Calculated properties

compound	symmetry	case	functional	remark	formation energy [eV]
InGaAl₂P₄	I4̄	neutral P-site vacancy (V_P), 32-atom supercell, referenced to the pure elements	LDA	doubtful: it includes the strain energy of another functional's geometry	3.54
HfZrMoN₃	P6̄m2	neutral N-site vacancy (V_N) (next to 3 Hf and 3 Zr), 48-atom supercell, referenced to the pure elements	PET-OMat-S (machine-learned potential)	-	3.32
Ga2Al3BAs6	Cm	neutral Ga interstitial, 72-atom cell, from the pure elements	r²SCAN+D3(BJ)	doubtful: it includes the strain energy of another functional's geometry	1.37
MgGa₁₂	Im3̄	neutral B interstitial (Bᵢ), 52-atom simulation cell, Mg-rich chemical potentials	HSE	doubtful: it includes the strain energy of another functional's geometry	2.04
Ga₃AlN₂P₂	P1	neutral Al antisite on the P site (Al_P) (site 3 of 4), 32-atom supercell, referenced to the pure elements	r²SCAN+SOC	doubtful	2.97
TaNb₆MoC₄	P3m1	neutral C-site vacancy (V_C) (site 2 of 4), 48-atom supercell, referenced to the pure elements	GGA-PBEsol	-	3.10
K₃NaP₂O₆F₂	P3̄m1	neutral Na antisite on the K site (Na_K) (6-fold site), 42-atom supercell, referenced to the pure elements	LDA	doubtful: it includes the strain energy of another functional's geometry	0.72
Ti4C3O	R-3m	neutral Ti vacancy (next to 3 C and 3 O), 32-atom cell, from the pure elements	mBEEF	doubtful: it includes the strain energy of another functional's geometry	3.22